Simulation summary

Task: estimate the HSE06 hybrid DFT result for titanium incorporated on the niobium sublattice in ordered Ta0.75Nb0.25Mo (space group P4/mmm) (1 in 4).
Answer: substitution energy 0.42 eV

Task: estimate the DFT (PBEsol) result for SrAl (space group P6_3/mmc).
Answer: density of states within about 0.2 eV of the Fermi level 0.648 states/eV per atom

Q: What does r2SCAN+rVV10 give for arsenic incorporated on the tin sublattice (6-fold site) in Sn3F8 (space group P2_1/c) (1 in 12)?
A: The theoretical widest gap near the Fermi level is 1.373 eV and the theoretical gap between filled and empty levels is 0.822 eV.

Task: estimate the r2SCAN+D3(BJ) result for a Pt4CuSn(100) slab (space group C2/m) (6.6 Å film).
Answer: density of states within about 0.2 eV of the Fermi level 0.686 states/eV per atom

Q: What does PBEsol+DMFT give for a neutral Cr-on-Pt antisite (site 1 of 5) in MoCrPt14 (space group P4/mmm) (32-atom cell)?
A: The largest lasting moment of a d shell in the paramagnet is 3.722 μB and the largest instantaneous moment of a d shell is 3.918 μB.

Q: What does HSE06 hybrid DFT give for a neutral Ti vacancy (site 2 of 2) in Ti5TaSb2 (space group P-4m2) (32-atom cell)?
A: The density of states within about 0.4 eV of the Fermi level is 0.933 states/eV per atom.

Q: What does TPSS give for Sb2Si2O7 (space group C2/m)?
A: The formation energy is -2.09 eV per atom.

Task: estimate the r2SCAN meta-GGA result for a neutral platinum-site vacancy (site 2 of 4) in Hf2TaPt9 (space group P4/mmm) (24-atom cell).
Answer: mean outward shift of the defect site's first shell of neighbours -0.033 Å and largest shift of a host atom 0.092 Å